Simulation summary

We ran DFT-r2SCAN on a neutral copper vacancy defect in LaPtCuSn$_{2}$ (P2$_{1}$/m) (under copper-rich conditions) and found that its defect formation energy is 0.59 eV.

We ran r²SCAN+rVV10 on Cs$_{3}$AgTe$_{2}$ (R$\bar{3}$c) and found that its energy of formation is -0.97 eV/atom.

We ran DFT-r2SCAN on MnSi17N24 (Pm) and found that its net moment is 0.00 μB/atom.

When PbTi$_{15}$O$_{32}$ (P$\bar{4}$m2) is calculated with r²SCANh, the volume is 11.6 Å³/atom.

When the (211) face of L12 TiPd$_{3}$ is calculated with DFT-r2SCAN, the work function is 4.52 eV.

When the (12$\bar{3}$3) face of Fe$_{7}$Co$_{2}$ (P$\bar{3}$m1) is calculated with DFT-r2SCAN, the work function is 4.18 eV.

When the (123) surface of Mn5Co6Ga (Immm) is calculated with DFT-r2SCAN, the surface energy is 2.32 J/m2.

When Ag2InGaO4 (P-3m1) is calculated with DFT-r2SCAN, the density is 7.22 g/cm³, the energy above competing phases is 47 meV/atom and the cohesive energy is 4.06 eV/atom.

When the (310) face of anti-Th3P4-type Y$_{4}$Sb$_{3}$ is calculated with DFT-r2SCAN, the surface energy is 0.96 J/m2.

We ran DFT-PBEsol on BaRh$_{3}$Ge$_{2}$ (Imma) and found that its net moment is 0.00 μB/atom.

When the (201) face of ZnV$_{2}$O$_{6}$ (zinc metavanadate) (C2/m) is calculated with DFT-r2SCAN, the adsorption energy of whole H2 in r2SCAN is -0.13 eV.

We ran r²SCAN+rVV10 on a neutral tellurium vacancy defect in AgCd$_{2}$AlTe$_{4}$ (I$\bar{4}$2m) (under tellurium-rich conditions) and found that its defect formation energy is 2.79 eV.

When the (101) face of Fe$_{5}$Co (Cmmm) is calculated with DFT-r2SCAN, the surface energy is 2.72 J/m2.

When Ca$_{3}$Al$_{2}$O$_{6}$ (tricalcium aluminate) (I4/mmm) is calculated with DFT-r2SCAN, the depth of the self-trapped hole's level is 0.93 eV and the hole self-trapping energy is 0.21 eV.

We ran DFT-HSE06 on AgCuTiTe$_{3}$ (C2/m) and found that its computed least direct gap is 0.74 eV, its computed band gap with spin-orbit coupling is 0.54 eV, its density is 6.63 g/cm³ and its energy above competing phases is 33 meV/atom.

We ran DFT-r2SCAN on LaNi$_{4}$Ge (Cmmm) and found that its density is 8.50 g/cm³, its energy above competing phases is -4 meV/atom, its cohesive energy is 4.82 eV/atom and its states at Fermi level is 0.71 per eV per atom.

We ran r²SCAN+rVV10 on Be$_{2}$SeS (P$\bar{4}$m2) and found that its volume is 15.7 Å³/atom.

We ran HSE06 with spin-orbit coupling on Cd2SnSiAs4 (I-4) and found that its overall share of the valence edge's spins on one axis in HSE06 is 50 %, its spin splitting at the conduction edge in HSE06 is 0.000 meV, its linear coefficient of the conduction edge's spin splitting in HSE06 is 0.02 eV Å, its share of Rashba's pattern in the conduction edge's spins in HSE06 is 0.00 %, its valley splitting of the valence edge in HSE06 is 0.000 meV and its excess of the least direct gap over the band gap with spin-orbit coupling in HSE06 is 0.00 eV.

When the (031) surface of Cs3TlBi2 (Ibam) is calculated with r²SCAN+rVV10, the surface energy is 0.27 J/m2.

When Lu$_{15}$Bi$_{16}$TaO$_{48}$ (R3) is calculated with DFT-r2SCAN, the net moment is 0.00 μB/atom.

When helium in an interstitial position in Sc$_{4}$TiN$_{5}$ (I4/m) is calculated with DFT-r2SCAN, the binding energy of one added He atom is -3.49 eV, the volume that one added He atom takes up is 5.2 Å³ and the change of the cell's net moment with one He atom added is 0.00 μB.

We ran r²SCAN+U on Mn2VO3(PO4) (Cm) and found that its density is 3.81 g/cm³ and its energy above competing phases is -12 meV/atom.

When CuTaO$_{3}$ (C2/m) is calculated with r²SCAN0, the energy of formation is -2.35 eV/atom.

When the (111) surface of OsAl (Pm-3m) is calculated with r²SCAN+rVV10, the surface energy is 3.01 J/m2.